Simulation summary

Sn8Se7S (Cm) by LDA (remark: doubtful: it includes the strain energy of another functional's geometry) → excess enthalpy over a mechanical mixture of Pnma SnS and Pnma SnSe 2.813 meV atom⁻¹